ErNi2ScO5 (Pbam) was studied in r2SCAN+U, where its mass density equals 7.06 g cm⁻³ and its decomposition energy (negative if stable) equals 64 meV/atom. Within r2SCAN+rVV10, monoclinic Al$_3$YSe$_6$ (No. 10) is found to have a mass density of 3.95 g cm⁻³, a decomposition energy (negative if stable) of 59 meV/atom and a cohesion energy of 4.42 eV per atom. Within r2SCAN+rVV10, orthorhombic In$_2$GeS$_5$ (No. 70) is found to have a mass density of 4.24 g cm⁻³, a decomposition energy (negative if stable) of 13 meV/atom and a cohesion energy of 3.71 eV per atom. CuCd4O5 (P-1) was studied in r2SCAN+U, where its mass density equals 7.93 g cm⁻³ and its decomposition energy (negative if stable) equals 62 meV/atom. orthorhombic Mn$_5$Sc (No. 38) was studied in r2SCAN, where its mass density equals 5.35 g cm⁻³, its cohesion energy equals 3.39 eV per atom and its total density of states (TDOS) at E$_F$ equals 0.114 per eV per atom. trigonal Ga$_2$GeSi$_2$Te$_3$ (No. 164) was studied in optB86b-vdW, where its mass density equals 4.96 g cm⁻³ and its decomposition energy (negative if stable) equals 27 meV/atom. Within r2SCAN+U, YNiNbO5 (Pbam) is found to have a mass density of 5.50 g cm⁻³ and a decomposition energy (negative if stable) of 117 meV/atom. Within r2SCAN, rhombohedral Al$_2$AuCr (No. 160) is found to have a mass density of 7.59 g cm⁻³, a decomposition energy (negative if stable) of 18 meV/atom, a cohesion energy of 3.87 eV per atom and a total density of states (TDOS) at E$_F$ of 0.25 per eV per atom. Within r2SCAN, moissanite-6H (silicon carbide) is found to have a mass density of 3.22 g cm⁻³, a decomposition energy (negative if stable) of -300 meV/atom and a cohesion energy of 6.44 eV per atom. In experiments on it, the density is 3.217 g/cm³ (6H, X-ray) and the cohesive energy is 6.34 eV per atom (6H). Within r2SCAN, triclinic Ni$_3$Ti$_3$As (No. 1) (nonmagnetic calculation) is found to have a mass density of 6.92 g cm⁻³, a cohesion energy of 4.96 eV per atom and a total density of states (TDOS) at E$_F$ of 0.704 per eV per atom. Within r2SCAN+rVV10, orthorhombic ScNiSe (No. 71) is found to have a mass density of 5.42 g cm⁻³, a decomposition energy (negative if stable) of 81 meV/atom, a cohesion energy of 5.15 eV per atom and a total density of states (TDOS) at E$_F$ of 0.35 per eV per atom. Within r2SCAN, ZrTiMn2Ge2 (Pmc21) is found to have a mass density of 6.76 g cm⁻³, a decomposition energy (negative if stable) of 34 meV/atom, a cohesion energy of 4.71 eV per atom and a total density of states (TDOS) at E$_F$ of 0.27 per eV per atom.